Computed values

Task: estimate the hybrid DFT (HSE06) result for MgCdHgTe3 (C2221, No. 20) (remark: doubtful: differences from other cells or methods may come from unequal k-meshes, smearings or other settings).
Answer: calculated Eg^dir 1.433 eV

Q: What does DFT (r2SCAN) give for Sn3Ge2Si (P3m1, No. 156) (+1.5% biaxial strain in the (0001) plane)?
A: The density of electronic states g(E) within roughly 0.4 eV on either side of the Fermi level is 0.108 states/eV per atom, the energy difference ΔE with respect to the unstrained lattice is 4.259 meV atom⁻¹ and the mean biaxial stress (tension positive) is 1.633 GPa.

Q: What does DFT-PBEsol give for La5P4Sb (C2/m, No. 12) (+0.5% biaxial strain in the (001) plane) (remark: doubtful: the average over energy may be far from the value at the Fermi level itself, and can even change the other way)?
A: The density of electronic states g(E) within roughly 0.2 eV on either side of the Fermi level is 0.166 states/eV per atom.

Task: estimate the PET-OMat-S (machine-learned potential) result for AlMo5 (Cmmm, No. 65) (+1.5% biaxial strain in the (010) plane).
Answer: volume 15.9 Å³ per atom

Q: What does DFT (r2SCAN) give for copper cadmium tin selenide (Fmm2, No. 42)?
A: The unit-cell edge length a is 8.280 Å, the b is 8.285 Å, the cell parameter along the c axis is 11.47 Å, the ρ is 5.691 g/cm³ and the mean NN distance is 2.472 Å.
When Cu2CdSnSe4 (stannite, I-42m) is measured, the density is 5.778 g/cm³ (300 K, X-ray).

Q: What does DFT (r2SCAN) give for Ca2TaTiO6 (R3, No. 146) (on the lattice of Ca2TaPbO6)?
A: The net spin moment is 0.10 μB/atom.

Task: estimate the WC result for Mn2SeTe (Pmmn) (remark: not the ground state; doubtful: it includes the strain energy of another functional's geometry).
Answer: E_form 0.00 eV atom⁻¹

Q: What does DFT-PBEsol give for MgPbZn2Se2S2 (Cm) (on the lattice of MgHgZn2Se2S2)?
A: The mean NN distance is 2.432 Å and the ⟨dNN⟩ (Pb site, 4-fold coordination) is 2.772 Å.